DFT results

NaCuPuTeSe2 [P21/m] / r2SCAN+rVV10 / states at the Fermi level per eV per atom of its element (Cu 3d) 0.15 / states at the Fermi level per eV per atom of its element (Pu 6d) 0.064 / states at the Fermi level per eV per atom of its element (Pu 5f) 2.03 / states at the Fermi level per eV per atom of its element (Te 5s) 0.003 / states at the Fermi level per eV per atom of its element (Te 5p) 0.29 / states at the Fermi level per eV per atom of its element (Se 4p) 0.044
Ba2UO2(PO4)2 [P-1] / r2SCAN / elastic constant (C11) 100 GPa / elastic constant (C12) 33.3 GPa / elastic constant (C13) 50.4 GPa / elastic constant (C22) 54.8 GPa / elastic constant (C23) 41.1 GPa / elastic constant (C33) 85.6 GPa
GeP [Cmc21] / r2SCAN+rVV10 / electron mass (along b) 0.26 m_e / electron mass (along a) 0.35 m_e / electron mass (along c) 0.49 m_e
PtSbAs [P2_13] / r2SCAN / energy above hull 19 meV/atom / cohesive energy 4.24 eV/atom / density 10.61 g/cm³ / formation energy with spin-orbit coupling -0.533 eV/atom